Calculated properties

## MgAg2Zn10 (space group Fmmm)
r2SCAN meta-GGA results
imaginary part of the interband dielectric function at 0.5 eV: 123
imaginary part of the interband dielectric function at 0.75 eV: 108
imaginary part of the interband dielectric function at 1 eV: 71
imaginary part of the interband dielectric function at 1.25 eV: 52
imaginary part of the interband dielectric function at 1.5 eV: 43
imaginary part of the interband dielectric function at 2 eV: 23

## AgAuBa<sub>2</sub>P<sub>2</sub> (space group P-6m2)
r2SCAN+rVV10 results
imaginary part of the interband dielectric function at 0.5 eV: 7.1
imaginary part of the interband dielectric function at 0.75 eV: 4.5
imaginary part of the interband dielectric function at 1 eV: 3.5
imaginary part of the interband dielectric function at 1.25 eV: 3.3
imaginary part of the interband dielectric function at 1.5 eV: 4.8
imaginary part of the interband dielectric function at 2 eV: 9.5

## Ge<sub>2</sub>Rh<sub>5</sub>Sc<sub>2</sub>Zn (space group P4/mbm)
r2SCAN meta-GGA results
imaginary part of the interband dielectric function at 0.5 eV: 73
imaginary part of the interband dielectric function at 0.75 eV: 55
imaginary part of the interband dielectric function at 1 eV: 39
imaginary part of the interband dielectric function at 1.25 eV: 36
imaginary part of the interband dielectric function at 1.5 eV: 28
imaginary part of the interband dielectric function at 2 eV: 19

## Co<sub>4</sub>RuSc<sub>5</sub> (space group P4/mmm)
r2SCAN meta-GGA results
imaginary part of the interband dielectric function at 0.5 eV: 40
imaginary part of the interband dielectric function at 0.75 eV: 35
imaginary part of the interband dielectric function at 1 eV: 34
imaginary part of the interband dielectric function at 1.25 eV: 31
imaginary part of the interband dielectric function at 1.5 eV: 23
imaginary part of the interband dielectric function at 2 eV: 17

## AuLaSi<sub>3</sub>Sr (space group Fmmm)
r2SCAN meta-GGA results
imaginary part of the interband dielectric function at 3 eV: 14
imaginary part of the interband dielectric function at 5 eV: 7.8

## As<sub>2</sub>S<sub>3</sub>SnY<sub>6</sub> (space group C2/m)
r2SCAN meta-GGA results
imaginary part of the interband dielectric function at 3 eV: 7.4
imaginary part of the interband dielectric function at 5 eV: 7.1

## Ca3Au2Zn9 (space group Immm)
r2SCAN meta-GGA results
imaginary part of the interband dielectric function at 0.5 eV: 106
imaginary part of the interband dielectric function at 0.75 eV: 64
imaginary part of the interband dielectric function at 1 eV: 45
imaginary part of the interband dielectric function at 1.25 eV: 37
imaginary part of the interband dielectric function at 1.5 eV: 26
imaginary part of the interband dielectric function at 2 eV: 15

## Ru<sub>2</sub>Si<sub>2</sub>Sr (space group I4/mmm)
r2SCAN meta-GGA results
imaginary part of the interband dielectric function at 0.5 eV: 12
imaginary part of the interband dielectric function at 0.75 eV: 40
imaginary part of the interband dielectric function at 1 eV: 37
imaginary part of the interband dielectric function at 1.25 eV: 19
imaginary part of the interband dielectric function at 1.5 eV: 13
imaginary part of the interband dielectric function at 2 eV: 12